MACE-MPA-0 (machine-learned potential) run on CeAu4Zn2 [I4/mmm] finished: volume = 19.2 Å³ per atom
OFR2 run on Al5Co4Ir(100) [Cmmm, orthorhombic], 8.1 Å thick finished: work function = 4.87 eV
r²SCAN run on MoTiGe [Pnma, orthorhombic] finished: density = 7.579 g/cm³, mean distance to the nearest neighbour = 2.568 Å, lattice constant a = 6.792 Å, lattice constant b = 3.397 Å, lattice constant c = 8.222 Å, mean distance from Ti to its 15 nearest neighbours = 3.036 Å
PET-OMat-S (machine-learned potential) run on Hf4IrPd [P4/mcc], Pt substituting for Pd, 1 in 4 finished: substitution energy = -0.94 eV
rev-vdW-DF2 run on Pt2BiSe3 [R-3m], Pb substituting for Bi, 1 in 4 (remark: doubtful: it includes the strain energy of another functional's geometry) finished: substitution energy = -0.33 eV
r2SCAN-L run on LiCd2GaS4 [I-42m] finished: calculated band gap = 2.26 eV
DFT-LDA run on Sn6V6Y [P6/mmm, hexagonal], Sb(Sn) (6-fold site), 1 of 18 replaced (remark: doubtful: it includes the strain energy of another functional's geometry) finished: substitution energy = -0.29 eV
DFT-LDA run on ScRbTe2 [R-3m, rhombohedral], Bi(Te), 1 of 14 replaced (remark: doubtful: it includes the strain energy of another functional's geometry) finished: substitution energy = 2.01 eV
r²SCAN run on Zr4CuSe4S4 [F-43m] finished: density of states within about 0.4 eV of the Fermi level = 0.305 states/eV per atom
HSE run on Zn3MgS4(010) [Cm, monoclinic], 7.7 Å thick finished: electron affinity = 3.03 eV
DFT-LDA run on USiS(100) [P4/nmm, tetragonal], 9.3 Å thick (remark: doubtful: it includes the strain energy of another functional's geometry) finished: surface energy = 1.84 J/m²
r2SCAN+SOC run on C15 TaV2 [Fd-3m], Mg substituting for Ta, 1 in 8 finished: substitution energy = 2.30 eV